pristine Ru(0001), C atom (bonded to N and 2 C, and to Ru of the surface; C-N 1.38 Å, C-C 1.42 to 1.46 Å, C-surface Ru 2.19 Å) of intact adsorbed benzotriazole, at a coverage of 0.99/nm² by r2SCAN on r2SCAN+rVV10 geometries -> atoms-in-molecules (AIM) charge on C in the ground state 0.32 e, net Bader charge of the core-ionized carbon atom, core-hole charge included -0.82 e, core-hole-induced increase in the adsorbate's Bader electron count (overestimates CT) 0.91
hydroxyl-covered monoclinic HfO₂(001) with a bridging OH density of 7.6 × 10¹⁴ cm⁻², C atom (in C5H7O2; bonded to H and 2 C) of reacted acetylacetone (enol) (split into C5H7O2 (on Hf) and H (on O)), at a coverage of 0.95/nm² by r2SCAN on r2SCAN+rVV10 geometries (remark: other products may be lower) -> atoms-in-molecules (AIM) charge on C in the ground state 0.07 e, net Bader charge of the core-ionized carbon atom, core-hole charge included -1.26 e, core-hole-induced increase in the adsorbate's Bader electron count (overestimates CT) 0.13
a-SiO₂ functionalized with OH at 4.1 groups/nm², C atom (in C4H12N, which has no bond to the surface; bonded to 3 H and C; one of 3 alike) of reacted tBuNH2 (turned into C4H12N (with H from the slab, with no bond to the surface)), at a coverage of 0.69/nm² by r2SCAN on r2SCAN+rVV10 geometries (remark: one small patch, and a learned potential made the glass; the surface is metastable, as it has a lower form; other products may be lower) -> atoms-in-molecules (AIM) charge on C in the ground state -0.01 e, net Bader charge of the core-ionized carbon atom, core-hole charge included -1.10 e, core-hole-induced increase in the adsorbate's Bader electron count (overestimates CT) 0.06, spread of the C 1s initial-state shifts across like atoms (highest minus lowest) 0.38 eV
hydroxylated α-Al2O3(0001), with 15.3 bridging OH per nm², C atom (bonded to 3 H and Al; one of 2 alike) of intact adsorbed AlHMe2, coverage 0.73 per nm² by r2SCAN on r2SCAN+rVV10 geometries -> atoms-in-molecules (AIM) charge on C in the ground state -0.70 e, net Bader charge of the core-ionized carbon atom, core-hole charge included -1.35 e, core-hole-induced increase in the adsorbate's Bader electron count (overestimates CT) 0.09, spread of the C 1s initial-state shifts across like atoms (highest minus lowest) 0.19 eV
bare Mo(110), C atom (bonded to O and W; one of 3 alike) of intact adsorbed W(CO)6, coverage 0.89 per nm² by r2SCAN on r2SCAN+rVV10 geometries (remark: partly dissociated, with a bond stretched by over 18%) -> atoms-in-molecules (AIM) charge on C in the ground state 0.90 e, net Bader charge of the core-ionized carbon atom, core-hole charge included 0.24 e, core-hole-induced increase in the adsorbate's Bader electron count (overestimates CT) 0.93, spread of the C 1s initial-state shifts across like atoms (highest minus lowest) 0.22 eV
bare Si(100) in the p(2×2) buckled-dimer reconstruction, C atom (bonded to 3 H and F) of intact adsorbed CH3F, at a coverage of 0.85/nm² by r2SCAN on r2SCAN+rVV10 geometries (remark: less sure, as electrons probably drifted into a level that the hole pulls down) -> net Bader charge of the core-ionized carbon atom, core-hole charge included -0.64 e, core-hole-induced increase in the adsorbate's Bader electron count (overestimates CT) 0.44